DFT results

## Sc4SnBiN2 (P-6m2), neutral Sn-on-Sc antisite (site 1 of 2), 32-atom cell
HSEsol results
D(E) averaged from about 0.4 eV below to about 0.4 eV above E_F: 0.359 states/eV per atom

## In3AgAu3Pd2 (P-62m, #189)
r2SCAN+rVV10 results
D(E) averaged from about 0.4 eV below to about 0.4 eV above E_F: 0.326 states/eV per atom

## W2NbC3 (P-6m2, #187), boron substituting for carbon (B_C) (next to 6 W), 1 in 12
r2SCAN+D3(BJ) results
D(E) averaged from about 0.4 eV below to about 0.4 eV above E_F: 0.431 states/eV per atom

## TiAlCuS4 (Imma, #74), neutral titanium-on-aluminum antisite (Ti_Al), 28-atom cell
HSE results
D(E) averaged from about 0.4 eV below to about 0.4 eV above E_F: 0.231 states/eV per atom

## Ge5Si3C6 (P1, #1)
HSE results
D(E) averaged from about 0.4 eV below to about 0.4 eV above E_F: 0.082 states/eV per atom

## Al3AuNiPdHf3 (P3, #143), neutral hafnium vacancy (V_Hf), 27-atom cell
r²SCAN results
D(E) averaged from about 0.4 eV below to about 0.4 eV above E_F: 0.528 states/eV per atom

## Al9NiMo2 (P1, #1), neutral molybdenum-on-aluminum antisite (Mo_Al) (site 5 of 5), 36-atom cell
MS-B86bl results
D(E) averaged from about 0.4 eV below to about 0.4 eV above E_F: 0.465 states/eV per atom

## Al2CoIr2MnTi2 (P-4m2, #115), rhenium substituting for manganese (Re_Mn), 1 in 4
r2SCAN+rVV10 results
remark: doubtful
D(E) averaged from about 0.4 eV below to about 0.4 eV above E_F: 0.386 states/eV per atom
spin polarisation in the vicinity of the Fermi level: 12.34 %
total spin magnetic moment of the cell: 9.865 μ_B
max. atomic spin moment m_s: 3.375 μ_B